Computed values

At the SevenNet-0 (machine-learned potential) level, CsLiPtF6 [P312] (remark: without LO-TO splitting) shows a highest zone-center phonon frequency of 560 cm-1.